r²SCAN molecular dynamics predicts that one impact of a neutral 6.8 eV Xe atom on uncovered Pt(111) substrate (impact at 45° to the surface normal on a slab at 0 K, incoming line at perpendicular distances of 1.84 and 1.91 Å from two uppermost Pt atoms, depth positive below the highest host atom and negative above) (remark: one trajectory, not a mean) has a nearest-neighbor distance dNN of the projectile at 113 fs of 2.29 Å, a nearest-neighbor distance dNN of the projectile at 134.2 fs of 2.49 Å, a nearest-neighbor distance dNN of the projectile at 189.1 fs of 2.58 Å, a nearest-neighbor distance dNN of the projectile at 242.4 fs of 3.35 Å, a nearest-neighbor distance dNN of the projectile at 295.2 fs of 3.93 Å and a nearest-neighbor distance dNN of the projectile at 348.2 fs of 4.52 Å.

r²SCAN molecular dynamics gives one impact of a neutral 8 eV He atom on bare W(100) (incident along the normal, on a line that passes 0.35 Å from W 1.5 Å below the top and 1.87 Å from W 3.1 Å below the top, slab at 0 K, depths below the host's highest atom, negative above it) (remark: one trajectory, not a mean) a nearest-neighbor distance dNN of the projectile at 22.7 fs of 1.52 Å, a nearest-neighbor distance dNN of the projectile at 28.2 fs of 1.43 Å, a nearest-neighbor distance dNN of the projectile at 32.8 fs of 1.88 Å, a nearest-neighbor distance dNN of the projectile at 36.6 fs of 2.44 Å, a nearest-neighbor distance dNN of the projectile at 43.8 fs of 3.32 Å and a nearest-neighbor distance dNN of the projectile at 47.3 fs of 3.78 Å.